| Compound | Symmetry | System | Functional | Mean Se 3d5/2 core-level shift due to screening [eV] |
|---|---|---|---|---|
| Bi7Se11 (bismuth selenide) | R-3m | element: Se | DFT-r2SCAN | -0.07 |